First-principles data

HISS gives (O2)_i in amorphous In–Ga–Zn–O (In:Ga:Zn = 1:1:4) (remark: a learned potential made the glass; not checked against measurements, and a related check on crystals missed) a standard deviation over sites beside voids of the effective correlation energy U of 0.44 eV.
HISS gives interstitial molecular O2 in low-density amorphous InGaZnO4 (ρ = 5.24 g/cm³) (remark: a learned potential made the glass; not checked against measurements, and a related check on crystals missed) a standard deviation over sites beside voids of the effective correlation energy U of 0.50 eV.
HSE06 (relaxed in HSE06) predicts that the O2 interstitial in amorphous In-Zn oxide with a cation ratio of In:Zn = 1:3 (remark: a learned potential made the glass; not checked against measurements, and a related check on crystals missed) has a standard deviation over sites beside voids of the effective correlation energy U of 0.37 eV.
HISS predicts that (O2)_i in amorphous In–Ga–Zn–O (In:Ga:Zn = 4:2:3) (remark: a learned potential made the glass; not checked against measurements, and a related check on crystals missed) has a standard deviation over sites beside voids of the effective correlation energy U of 0.23 eV.
HSE06 hybrid DFT predicts that (O2)_i in amorphous In–Ga–Zn–O (In:Ga:Zn = 1:1:2) (remark: a learned potential made the glass; not checked against measurements, and a related check on crystals missed) has a standard deviation over sites beside voids of the effective correlation energy U of 0.40 eV.
HISS predicts that the O2 interstitial in amorphous In-Zn oxide with a cation ratio of In:Zn = 1:1 (remark: a learned potential made the glass; not checked against measurements, and a related check on crystals missed; the sites that gave a value needn't be typical) has a standard deviation over sites beside voids of the effective correlation energy U of 0.52 eV.
HISS gives the O2 interstitial in amorphous In-Ga oxide with a cation ratio of In:Ga = 1:1 (remark: a learned potential made the glass; not checked against measurements, and a related check on crystals missed) a standard deviation over sites beside voids of the effective correlation energy U of 0.58 eV.
DD-PBE0 gives the O2 interstitial in amorphous In-Zn oxide with a cation ratio of In:Zn = 1:5 (remark: a learned potential made the glass; not checked against measurements, and a related check on crystals missed; the sites that gave a value needn't be typical) a standard deviation over sites beside voids of the effective correlation energy U of 0.76 eV.
DD-PBE0 gives (O2)_i in amorphous In–Ga–Zn–O (In:Ga:Zn = 1:2:1) (remark: a learned potential made the glass; not checked against measurements, and a related check on crystals missed) a standard deviation over sites beside voids of the effective correlation energy U of 0.36 eV.
HSE06 (relaxed in HSE06) gives (O2)_i in amorphous In–Ga–Zn–O (In:Ga:Zn = 2:1:3) (remark: a learned potential made the glass; not checked against measurements, and a related check on crystals missed) a standard deviation over sites beside voids of the effective correlation energy U of 0.38 eV.
DD-PBE0 predicts that a single O2 molecule in an interstitial position in amorphous Ga2O3 (remark: a learned potential made the glass; not checked against measurements, and a related check on crystals missed) has a standard deviation over sites beside voids of the effective correlation energy U of 0.63 eV.
DD-PBE0 predicts that a single O2 molecule in an interstitial position in amorphous In2O3 (remark: a learned potential made the glass; not checked against measurements, and a related check on crystals missed) has a standard deviation over sites beside voids of the effective correlation energy U of 0.59 eV.